Computed values

InSc<sub>6</sub>N<sub>7</sub> [Immm, orthorhombic] by PET-MAD-S 1.6 (machine-learned potential) => lowest ω<sub>opt</sub>(Γ) (< 0 if imaginary) 111.6 cm⁻¹
Pb<sub>2</sub>Co<sub>3</sub>Fe<sub>3</sub>C<sub>2</sub> [Pmmm, orthorhombic] by optB86b-vdW => net spin moment 0.11 μ_B/atom